{"formula": "Au3PSSe3", "sg": "Cm, No. 8", "xc": "MN15", "remark": "doubtful", "calculated minimum direct band gap [eV]": 3.081}
{"formula": "FeSe4", "sg": "C2/m, No. 12", "case": "fixed RuSe4 cell", "xc": "SCAN", "remark": "doubtful: the average over energy may be far from the value at the Fermi level itself, and can even change the other way", "DOS near EF (about ±0.2 eV) [states/eV per atom]": 0.168}
{"formula": "Nb3Mo2Cu", "sg": "P4/mmm, No. 123", "xc": "HISS", "remark": "without LO-TO splitting", "maximum zone-center phonon frequency (no LO-TO splitting) [cm-1]": 263}
{"formula": "SrCuZnGe2", "sg": "I-4m2", "xc": "PET-OMat-S (machine-learned potential)", "bulk modulus B [GPa]": 61}
{"formula": "Y5ScNi2Zn4", "sg": "C2/m, No. 12", "case": "biaxial ε∥ = +3%, (001) plane", "xc": "HSE12s", "calculated band gap [eV]": 0.00}
{"formula": "Nb3Ru5Ni4", "sg": "Pmmm", "xc": "r2SCAN+rVV10", "atomic volume [Å³ per atom]": 13.3}
{"formula": "V5CrRu4", "sg": "P4/mmm, No. 123", "xc": "MACE-MPA-0 (machine-learned potential)", "remark": "without LO-TO splitting", "maximum zone-center phonon frequency (no LO-TO splitting) [cm-1]": 302}
{"formula": "Ba3As2Bi", "sg": "P-62m, No. 189", "xc": "r2SCAN", "crystal density [g/cm3]": 5.386, "average nearest-neighbor distance ⟨dNN⟩ [Å]": 3.069, "lattice constant a [Å]": 9.034, "length of lattice vector c [Å]": 6.725, "d_avg (Bi site to first-shell neighbours) [Å]": 2.980}